First-principles data

When orthorhombic ordered Ta0.5Nb0.5N (Amm2, No. 38) (+0.5% uniaxial strain parallel to [100]) is calculated with MACE-MPA-0 (machine-learned potential), the energy relative to the unstrained cell is 0.355 meV/atom and the uniaxial stress, positive in tension is 2.119 GPa. When monoclinic SiO2 (C2/c, No. 15) (+1.6% strain along [001], no Poisson relaxation) is calculated with BKS (force field) (remark: doubtful: it relaxed to a cell whose proportions differ from the given one's by over 8%), the energy relative to the unstrained cell is 0.880 meV/atom and the uniaxial stress, positive in tension is 1.324 GPa. When tetragonal Yb2SO (P4/mmm, No. 123) ((001) in-plane biaxial strain of +2%) is calculated with MACE-MPA-0+D3(BJ) (machine-learned potential), the energy relative to the unstrained cell is 11.35 meV/atom and the mean in-plane stress, positive in tension is 4.911 GPa. We ran EAM (force field) on orthorhombic NiPt2CoFe4 (Amm2, No. 38) (applied [001]–[010] shear of +5.4%) and found that its energy relative to the unstrained cell is -9.044 meV/atom and its shear stress is -3.484 GPa. We ran MACE-MPA-0 (machine-learned potential) on tetragonal Al2CuNi (P4/mmm, No. 123) ((100) biaxial strain, ε∥ = +1%, ε⊥ = 0) and found that its energy relative to the unstrained cell is 2.305 meV/atom and its mean in-plane stress, positive in tension is 2.860 GPa. When rhombohedral ordered Sn0.5Si0.5C (R3m, No. 160) ((0001) in-plane biaxial strain of +0.8%) is calculated with PET-OMAD-S (machine-learned potential), the energy relative to the unstrained cell is 1.865 meV/atom and the mean in-plane stress, positive in tension is 2.894 GPa. When orthorhombic AlCd2AgS4 (Pmn2_1, No. 31) ((001) in-plane biaxial strain of +1%) is calculated with MACE-MPA-0 (machine-learned potential), the energy relative to the unstrained cell is 1.337 meV/atom and the mean in-plane stress, positive in tension is 0.881 GPa. When rhombohedral W4Ta3 (R3, No. 146) (applied [1-100]–[11-20] shear of +1.5%) is calculated with PET-MAD-S 1.6 (machine-learned potential), the energy relative to the unstrained cell is 0.930 meV/atom and the shear stress is 1.251 GPa. We ran PET-OMat-S+D3(BJ) (machine-learned potential) on 4H-ZnS (P6_3mc, No. 186) ((10-10) in-plane biaxial strain of +1.6%) and found that its energy relative to the unstrained cell is 4.071 meV/atom and its mean in-plane stress, positive in tension is 2.107 GPa. When rhombohedral LaAgNCl (R3m, No. 160) ((0001) in-plane biaxial strain of +3%) is calculated with DFT-PBEsol, the energy relative to the unstrained cell is 14.27 meV/atom and the mean in-plane stress, positive in tension is 3.880 GPa. When orthorhombic ordered GaAs0.8Sb0.2 (Imm2, No. 44) ((010) biaxial strain, ε∥ = +1.5%, ε⊥ = 0) is calculated with DFT-PBEsol (remark: doubtful), the energy relative to the unstrained cell is 4.663 meV/atom. We ran EAM (force field) on cubic Ni (Fm-3m, No. 225) ((111) biaxial strain, ε∥ = +2.4%, ε⊥ = 0) and found that its energy relative to the unstrained cell is 15.91 meV/atom and its mean in-plane stress, positive in tension is 9.086 GPa. We ran PET-OMat-S (machine-learned potential) on monoclinic Mo2HfN3 (C2/m, No. 12) (+1.6% uniaxial strain parallel to [010]) and found that its energy relative to the unstrained cell is 2.795 meV/atom and its uniaxial stress, positive in tension is 5.253 GPa. When Ge3Si3N8 (Pm) (+2% uniaxial strain along [001]) is calculated with DFT-PBE, the energy relative to the unstrained cell is 3.530 meV/atom and the uniaxial stress, positive in tension is 5.033 GPa. When cubic ZnTlY3P4 (P-43m, No. 215) ((001) in-plane biaxial strain of +0.8%) is calculated with DFT-PBE, the energy relative to the unstrained cell is 0.724 meV/atom and the mean in-plane stress, positive in tension is 0.477 GPa. When 1T-NiTe2 (P-3m1) (-3% uniaxial strain along [0001]) is calculated with DFT (LDA) (remark: doubtful), the energy relative to the unstrained cell is 5.039 meV/atom.